First-principles data

| compound | space group | system | method | remark | result |
|---|---|---|---|---|---|
| Ba2LaTaO6 | R-3 | Ca substituting for Ta, 1 in 4 | DFT-PBEsol | - | substitution energy E_sub 8.48 eV |
| LiCuIn2Se4 | I-42m | indium-site tin (Sn_In), sublattice concentration 1/8 | hybrid DFT (HSE06) | doubtful: it includes the strain energy of another functional's geometry | substitution energy E_sub 1.52 eV |
| YCu2BiO2Se2 | P4mm | yttrium-site titanium (Ti_Y), sublattice concentration 1/4 | DFT (r2SCAN) | - | total spin magnetic moment of the cell 1 μ_B; largest on-site spin moment 0.691 μ_B |
| (110)-oriented FePd2Cu surface | P4/mmm | thickness t = 7.7 Å | hybrid DFT (HSE06) | - | net magnetization 0.98 μ_B/atom |